crystal; symmetry; case; method; remark; calculated Kane energy of the transition across the least direct gap [eV]
Ca7Si3O; Cmcm; -; r²SCAN; -; 0.39
DyZrNS₂; C2/m, #12; gap: G0W0, wavelength: 589, thickness: 500; r²SCAN; 4f levels left out; 0.01